According to HSE06 + spin-orbit coupling, electron transport in tetragonal CaLaON (P4/mmm) has a maximum S²σ/τ at 300 K for abs(S) ≥ 100 μV/K of 3.7 ×10¹⁰ W/(m K² s), a maximum S²σ/τ at 600 K for abs(S) ≥ 100 μV/K of 12 ×10¹⁰ W/(m K² s) and a maximum S²σ/τ at 900 K for abs(S) ≥ 100 μV/K of 40 ×10¹⁰ W/(m K² s).